When MgCdSi2P4 (I-4) is calculated with r2SCAN+rVV10, the lattice thermal conductivity in its best direction at 300 K by the Boltzmann equation in r2SCAN is 14.10 W/(m K) and the share of the lattice thermal conductivity in r2SCAN with dispersion forces at 300 K that is left in grains of 50 nm is 30.5 %.